Q: What does r2SCAN+rVV10 with HSE06 band edges give for an interstitial H atom (Hᵢ) in orthorhombic SrCa₂Te₃ in Immm?
A: The (+/-) thermodynamic transition level above the valence band edge is 1.05 eV and the (+/-) thermodynamic transition level below the conduction band edge is 1.28 eV.

Task: estimate the PBE0 result for the Ge-Ge pair (Ge_La–Ge_La) in A-type lanthana (remark: some electrons of Ge_La–Ge_La(-4) may be the host's own; Ge_La–Ge_La(-4) may not be converged; the host may rearrange around Ge_La–Ge_La(-4)).
Answer: (2-/4-) thermodynamic transition level above the valence band edge 5.09 eV